Within WC, bcc Fe (Im-3m) is found to have a net magnetic moment μ of 2.18 μB/atom. Experiment gives it a saturation moment per atom of 2.22 μB (from saturation magnetisation).